{"compound": "AlSiTe", "space_group": "R-3m, rhombohedral", "method": "r2SCAN+rVV10", "K0 [GPa]": 34}